Quantum ESPRESSO (PBE, equivalent core) predicts that the dimerized surface in the H–Si–NH–Si(O)(O)–SH configuration has a N 1s shift of -0.19 eV. rev-vdW-DF2 predicts that PdAu2TiO6 in C2/m has a density of 8.30 g/cm³ and an energy above competing phases of 63 meV/atom. r²SCAN+rVV10 gives Cs3MgICl4 in I4/mcm a volume of 37.3 Å³ per atom. LDA against the same mixture predicts that ordered W0.25Mo1.75N3 in Cm (compare: mixture) has an energy in LDA above the mixture of its competing phases of -41 meV per atom. PBE gives Li3SrAlS4 in I222 a magnetic moment of 0.00 μB per atom. r2SCAN predicts that LuMg3 in P4/nmm (remark: the magnetic order is undecided) has a magnetic moment of 0.07 μB per atom. r2SCAN gives Ba2Pd3Tl(11-20) in R-3m a work function of 2.66 eV. Our DFT code (r²SCAN) predicts that CuInSe2, doped with 10^15.7 cm⁻³ Zn, grown at 450 °C with anion share 1 and copper share 1 has a supersaturation of -0.841 eV. r²SCAN+rVV10 predicts that Pd3H4 in Fm-3m has a magnetic moment of 0.00 μB per atom. r2SCAN gives MgBe2O3 in Cmc21 a volume of 8.2 Å³ per atom. r2SCAN predicts that ThTc2Si2 in I4/mmm has a density of 9.04 g/cm³, an energy above competing phases of -1 meV/atom, a cohesive energy of 6.25 eV/atom and a states at Fermi level of 0.89 per eV per atom. vdW-DF-cx predicts that the (111) surface of BaCCl in C2/m has a surface energy of 0.36 J/m².